formula & space group & case & theory & remark & magnetic moment per atom [μB per atom] \\
\hline
CoPt3O6 & Cmmm & at 2 GPa & DFT-PBEsol & not the ground state & 0.30 \\
ScMnGe & P$\bar{6}$2m & - & HSE12s & - & 1.31 \\
Sc$_{2}$IrCo & Fm$\bar{3}$m & - & LAK & - & 0.05 \\
MnFe2ZnN & P4/mmm & +2% biaxial strain in the (110) plane, other dimensions held & DFT-PBEsol & - & 0.82 \\